Computed values

rev-vdW-DF2 gives C₆H₆-covered Ru(101̄1) (A = 1.59 nm²) a Φ(θ = 2.5 nm⁻²) of 3.64 eV and an average Bader charge per adsorbate at a coverage of 2.5 nm⁻² of -0.57 e. DFT-r2SCAN predicts that an unsupported (111) film with a thickness of 0.95 nm, made of cubic Au [#225] (4 monolayers) (remark: this method missed its lab check on elements' work functions) has a Φ of 5.20 eV.